First-principles data

r²SCAN run on BaAg2Zn2 (space group P-1) finished: average atomic basin volume of barium from Bader analysis = 29.3 Å³, average atomic basin volume of silver from Bader analysis = 27.0 Å³, average atomic basin volume of zinc from Bader analysis = 18.7 Å³
r²SCAN shifted to the HSE06 gap run on Sr2PdIrO6 (space group C2/m, monoclinic) finished: calculated offset of the absorption onset above the band gap = 0.05 eV, direct absorption edge (α = 10 μm⁻¹) = 1.89 eV, direct contribution to the absorption coefficient at 589 nm = 23 per μm, maximum theoretical PV efficiency for a 0.5-micrometer-thick absorber (direct absorption only) = 26.6 %
r²SCAN run on Ag4Au3Zn (space group Immm, orthorhombic) finished: CIELAB lightness L* = 95, redness (a*) = -3, b* (CIELAB color) = 17, C*ab = 17
r²SCAN run on ZrSn(PO4)2 (space group C2/m, monoclinic) finished: calculated band gap = 3.99 eV
r²SCAN run on Hf8Pd3In (space group P4/mmm, tetragonal) finished: CIELAB lightness L* = 79, redness (a*) = 2, b* (CIELAB color) = 2, C*ab = 2
r²SCAN+U+rVV10 run on NaMn5Cl12 (space group C2/m) finished: average atomic basin volume of sodium from Bader analysis = 8.6 Å³, average atomic basin volume of manganese from Bader analysis = 10.9 Å³, average atomic basin volume of chlorine from Bader analysis = 29.1 Å³
r²SCAN run on Nb2Rh3In2 (space group R-3m, rhombohedral) finished: ρλ product along the least favorable axis = 37.8 ×10⁻¹⁶ Ω m², degree of spin polarization of the current = 21 %
r²SCAN+U run on Rb2Cu3PuF12 (space group P-1, triclinic) finished: spontaneous magnetization = 0.12 T